First-principles data

Within r²SCAN, AgBaSn₂Zn (space group I-4m2) is found to have a real part of the dielectric constant at a wavelength of 633 nm of 6.1 and an imaginary permittivity ε″ at 633 nm of 17.
Within r²SCAN, Au₃CaSr (space group Cmcm) is found to have a real part of the dielectric constant at a wavelength of 633 nm of -5.6 and an imaginary permittivity ε″ at 633 nm of 11.